We ran DFT-r2SCAN on Ag5ScSi (No. 123) and found that its density is 7.899 g/cm3, its mean nearest-neighbour (NN) spacing is 2.699 Å, its a is 4.316 Å, its c-axis length is 6.910 Å and its avg. 1NN shell distance (Ag site) is 2.829 Å.
We ran DFT-r2SCAN on AlIn3N3As (No. 8) and found that its density is 6.099 g/cm3, its mean nearest-neighbour (NN) spacing is 2.073 Å, its a is 7.384 Å, its lattice constant b is 7.232 Å, its c-axis length is 6.079 Å and its β angle of the conventional unit cell is 125.0 degrees.
When InZr4N2S (No. 187) is calculated with DFT-r2SCAN, the density is 6.900 g/cm3, the mean nearest-neighbour (NN) spacing is 2.428 Å, the a is 3.346 Å, the c-axis length is 13.39 Å and the average N-site bond length (6 nearest neighbors) is 2.282 Å.
We ran DFT-r2SCAN on Mg2CaTe3 (No. 164) and found that its density is 4.613 g/cm3, its mean nearest-neighbour (NN) spacing is 3.014 Å, its a is 4.303 Å, its c-axis length is 10.59 Å and its average Te-site bond length (6 nearest neighbors) is 3.049 Å.
We ran r2SCAN+rVV10 on PbSe (No. 129) and found that its density is 8.376 g/cm3, its mean nearest-neighbour (NN) spacing is 2.968 Å, its a is 5.274 Å, its c-axis length is 4.079 Å and its average Se-site bond length (4 nearest neighbors) is 2.968 Å. When PbSe (Fm-3m) is measured, the density is 8.1 g/cm³ (300 K).
We ran DFT-PBEsol on ZnMgAg2As2 (No. 115) and found that its density is 6.426 g/cm3, its mean nearest-neighbour (NN) spacing is 2.664 Å, its a is 4.368 Å, its c-axis length is 6.165 Å and its average Ag-site bond length (4 nearest neighbors) is 2.674 Å.
When rock-salt YN (No. 225) ([001] axis strained uniaxially by -3%) is calculated with DFT-HSE06, the density is 5.976 g/cm3, the mean nearest-neighbour (NN) spacing is 2.368 Å, the minimum first-shell coordination distance d_min of N is 2.368 Å, the distance from N to its farthest first-shell neighbor is 2.457 Å and the average strain perpendicular to the loading direction is 0.680 %. In experiments on unstrained YN (Fm-3m), the density is 5.9 g/cm³.
When Al4BAs3P2 (No. 160) is calculated with DFT-r2SCAN, the density is 3.335 g/cm3, the mean nearest-neighbour (NN) spacing is 2.306 Å, the a is 3.839 Å, the c-axis length is 47.44 Å and the average P-site bond length (4 nearest neighbors) is 2.361 Å.